compound  space group  case  theory  work function [eV]
monoclinic ZnRuO4(010)  #13  -  r2SCAN  6.47
orthorhombic BaPd2In(102)  #62  -  r2SCAN  2.55
Cu2MnSn  Fm-3m  (331) surface  r2SCAN  4.21
hexagonal ScPd2B(10-11)  #180  -  r2SCAN  3.38
orthorhombic Y2Ir2Ge(103)  #71  -  r2SCAN  3.46
tetragonal Ce2Rh4Pt2B(111)  #123  -  r2SCAN  3.70
FeNiPt6  P4/mmm  (113) surface  r2SCAN  5.03
monoclinic YAu3Ga2(51-1)  #12  -  r2SCAN  4.26